formula  space group  system  theory  remark  result
CuAgHgGeS$_3$Te  No. 1  -  rVV10  doubtful: it includes the strain energy of another functional's geometry  formation energy -0.24 eV per atom
SnSiP2  I-42d  -  DFT-HSE06  -  average volume per atom 21.4 A^3/atom
YHfSb  P4/nmm  -  optB88-vdW  -  DOS within ~0.2 eV of E$_F$ 0.823 states/eV per atom
NbWAl  No. 42  -  MACE-MPA-0 (machine-learned potential)  -  G$_H$ 73.84 GPa; Hill-averaged Young's modulus 194.9 GPa; VRH Poisson's ratio 0.320; longitudinal sound speed in the polycrystalline material 5.209 km/s; transverse elastic wave velocity in the polycrystal 2.682 km/s; θ$_D$^el 352.1 K
PtZn$_2$Cu  No. 65  -  PET-OMat-S (machine-learned potential)  -  G$_H$ 45.71 GPa; Hill-averaged Young's modulus 123.9 GPa; VRH Poisson's ratio 0.355; longitudinal sound speed in the polycrystalline material 4.188 km/s; transverse elastic wave velocity in the polycrystal 1.987 km/s; θ$_D$^el 276.4 K
NiGe$_2$  No. 58  -  PET-OMat-S (machine-learned potential)  -  bulk modulus K 101 GPa
ZrAuCu  No. 107  -  SevenNet-0 (machine-learned potential)  -  average volume per atom 17.3 A^3/atom
LaPbSbO$_6$  No. 149  on the lattice of LaSnSbO6  HSE06+BSE  -  589 nm refractive index with excitonic contributions included 2.059
InGa$_3$NP$_2$As  No. 25  +1.5% biaxial strain in the (001) plane  MACE-MPA-0 (machine-learned potential)  -  strain energy per atom 2.715 meV atom⁻¹; average in-plane stress (tensile positive) 1.448 GPa
ScGaAlN$_3$  No. 44  -2% biaxial strain in the (001) plane  B1WC  -  computed E$_g$^dir 2.949 eV
K3NaMoWO8  P3m1  +1% uniaxial strain along [11-20], other dimensions held  DFT-HSE06  doubtful: the cells may differ in a second way, such as a distortion that only some of them made, so their differences needn't come from the stated change; without LO-TO splitting  maximum zone-center phonon frequency (no LO-TO splitting) 976 cm-1
Co2RhAl3  P4/mmm  -  DFT-HSE06  -  average volume per atom 12.0 A^3/atom
Cs$_2$CN$_2$  No. 12  -  DFT-HSE06  -  volumetric mass density 4.119 g/cc; mean NN distance 2.003 angstrom; unit-cell parameter a 6.462 angstrom; unit-cell parameter b 6.372 angstrom; unit-cell parameter c 6.314 angstrom; β angle of the conventional unit cell 108.5 °
BaYZn$_4$  No. 71  on the lattice of CaYZn4  rev-vdW-DF2  -  DOS within ~0.2 eV of E$_F$ 0.840 states/eV per atom
Na$_2$SnGeI$_6$  No. 146  -  PET-MAD-S 1.6 (machine-learned potential)  -  average volume per atom 40.0 A^3/atom
Cu$_2$CdGeSeTe$_3$  No. 8  +1.5% biaxial strain in the (001) plane, other dimensions held  DFT-PBEsol  without LO-TO splitting  maximum zone-center phonon frequency (no LO-TO splitting) 222 cm-1
BaVN$_2$  No. 129  -  r2SCAN+rVV10  -  formation energy -1.19 eV per atom
Ga2BP3  P3m1  on the lattice of Ga2BAs3  DFT-PBEsol  -  mean NN distance 2.238 angstrom; d$_{avg}$ (P site to first-shell neighbours) 2.325 angstrom
Zr$_2$Si$_3$C$_4$Ge  No. 119  -  DFT-r2SCAN  -  volumetric mass density 4.442 g/cc; mean NN distance 2.028 angstrom; unit-cell parameter a 3.380 angstrom; unit-cell parameter c 25.35 angstrom; mean Zr-site bond distance (CN = 4) 2.180 angstrom
Ca4Si2Se7S  Pm  +0.8% biaxial strain in the (100) plane  DFT-HSE06  -  computed band gap E$_g$ 3.37 eV
HfZrSn$_2$As$_2$  No. 99  -  DFT-PBEsol  -  bulk resistivity at room temperature 30.0 μΩ cm
LaBiO$_2$Se  No. 11  -  r2SCAN+D3(BJ)  -  computed band gap E$_g$ 2.64 eV
Mn$_3$Fe$_5$  No. 155  -  r2SCAN+rVV10  -  DOS within ~0.2 eV of E$_F$ 0.663 states/eV per atom; degree of spin polarisation around E$_F$ -52.45 %; maximum atom-resolved spin moment 3.471 μB
NaGeO6I  P312  -  WC  -  frequency of the lowest Γ-point optical mode (negative values denote imaginary frequencies) 150.4 cm-1
Sr$_2$Ir$_2$SnSi  No. 99  -  DFT-HSE06  doubtful: it relaxed to a cell whose proportions differ from the given one's by over 8%  computed band gap E$_g$ 0.00 eV
Ba$_2$SrPbPt$_2$O$_6$  No. 8  +1.6% biaxial strain in the (010) plane  DFT-PBEsol  -  frequency of the lowest Γ-point optical mode (negative values denote imaginary frequencies) 31.78 cm-1
PbCd$_2$SeTe$_2$  No. 156  on the lattice of PbGe2SeTe2  r2SCAN+rVV10  -  mean NN distance 2.978 angstrom; d$_{avg}$ (Cd site to first-shell neighbours) 2.973 angstrom
BaPbLu$_4$O$_8$  No. 38  -  DFT-HSE06  -  average volume per atom 14.8 A^3/atom
Mg$_2$ZnN$_2$  No. 139  -  LC-ωPBE  -  computed band gap E$_g$ 6.17 eV
ZnHfN$_2$  No. 156  +1.5% uniaxial strain along [0001]  DFT-r2SCAN  -  strain energy per atom 2.968 meV atom⁻¹; axial stress under uniaxial loading (tensile positive) 5.314 GPa
Hf$_2$NbAs  No. 123  -  DFT-r2SCAN  without LO-TO splitting  maximum zone-center phonon frequency (no LO-TO splitting) 212 cm-1
Ca$_2$ZnCdSi$_2$  No. 12  -  DFT-PBEsol  -  DOS within ~0.4 eV of E$_F$ 0.238 states/eV per atom; G$_H$ 39.54 GPa; Hill-averaged Young's modulus 95.43 GPa; highest Gamma-point phonon wavenumber of the calculated cell 319.5 cm-1; VRH Poisson's ratio 0.207; longitudinal sound speed in the polycrystalline material 5.140 km/s